Computed values

compound & system & functional & remark & minimum Al-Al interatomic distance in the cluster [Å] & shortest distance to a surface F atom [Å] & net spin magnetisation of the cluster by Hirshfeld partitioning [μB] & E_adh (vs. isolated cluster at its as-adsorbed geometry, positive if bound) [eV] \\
\hline
5-atom Al cluster on α-cristobalite SiO₂(101) at 4.9 F nm⁻² & minimum-energy surface-parallel geometry & r²SCAN+rVV10 & the flat form isn't level & 2.48 & 3.23 & 0.9 & 0.40 \\